First-principles data

LaY$_{2}$Pt$_{2}$AgIn$_{3}$ in #38 was studied in r²SCAN, where its average volume of lanthanum atoms by Bader partitioning equals 21.3 Å³, its average volume of yttrium atoms by Bader partitioning equals 16.0 Å³, its average volume of platinum atoms by Bader partitioning equals 29.1 Å³, its average volume of silver atoms by Bader partitioning equals 22.8 Å³ and its average volume of indium atoms by Bader partitioning equals 23.9 Å³. Within r²SCAN, Sr2Zn4SnSi3 in P-4m2 is found to have an imaginary part of the interband dielectric function at 0.5 eV of 32, an imaginary part of the interband dielectric function at 0.75 eV of 29, an imaginary part of the interband dielectric function at 1 eV of 14, an imaginary part of the interband dielectric function at 1.25 eV of 9.1, an imaginary part of the interband dielectric function at 1.5 eV of 8.4 and an imaginary part of the interband dielectric function at 2 eV of 19. orthorhombic lithium copper vanadate was studied in r²SCAN, where its modulus of rigidity (G) equals 52.2 GPa, its Young's modulus equals 134 GPa, its Poisson's ratio (μ) equals 0.28, its crystal density equals 4.34 g/cc, its bulk modulus under hydrostatic loading equals 91.2 GPa and its universal anisotropy factor A$_{U}$ equals 1.1. Ba$_{4}$Fe$_{2}$PtO$_{10}$ in #64 was studied in HSE06, where its calculated minimum direct band gap equals 0.94 eV.